Simulation summary

r2SCAN+rVV10 with HSE06 band edges predicts that a film of cubic lanthanum tristannide (100) on monoclinic hafnium oxide (11-1) (remark: this method failed a lab check: a barrier's change between two metals on one substrate) has a φ$_{Bn}$ of 1.30 eV and a φ$_{Bp}$ of 4.36 eV.

r2SCAN+rVV10 with HSE06 band edges gives bixbyite-type scandium oxide (110) covered by rhodium (111) a φ$_{Bn}$ of 2.51 eV.

r2SCAN+rVV10 with HSE06 band edges gives the nickel ditelluride/monolayer WSSe (S side down) junction (remark: this method failed a lab check: a barrier's change between two contacts, against spectra) a φ$_{Bn}$ of 0.655 eV and a φ$_{Bp}$ of 1.28 eV.

r2SCAN+rVV10 with HSE06 band edges predicts that X1 oxyorthosilicate-type lanthanum oxyorthosilicate (100) covered by rhodium (001) has a φ$_{Bn}$ of 2.96 eV.

r2SCAN+rVV10 with HSE06 band edges gives monolayer MoSSe (S side down) on Pd(100) (remark: this method failed a lab check: a barrier's change between two contacts, against spectra) a φ$_{Bn}$ of 0.809 eV and a φ$_{Bp}$ of 1.14 eV.

r2SCAN+rVV10 with HSE06 band edges predicts that a film of tetragonal TiGa$_{3}$ (001) on cubic copper niobium sulfide (100) (remark: this method failed a lab check: a barrier's change between two metals on one substrate) has a φ$_{Bn}$ of 0.738 eV and a φ$_{Bp}$ of 1.84 eV.

r2SCAN+rVV10 with HSE06 band edges gives a film of cubic tantalum carbide (100) on tetragonal magnesium hydride (100) (remark: this method failed a lab check: a barrier's change between two metals on one substrate) a φ$_{Bn}$ of 1.36 eV and a φ$_{Bp}$ of 3.52 eV.

r2SCAN+rVV10 with HSE06 band edges predicts that P213 PdGa(100) on Cmc21 Ge2ON2(010) (remark: this method failed a lab check: a barrier's change between two metals on one substrate) has a φ$_{Bn}$ of 2.11 eV and a φ$_{Bp}$ of 2.35 eV.